Calculated properties

AgCa8Zn3 (space group P422) by DFT-r2SCAN (remark: doubtful: the cell and its end members may not have kept one structure) => ΔE_mix vs. I4/mcm Ca2Ag and I4/mcm Ca2Zn 1.275 meV/atom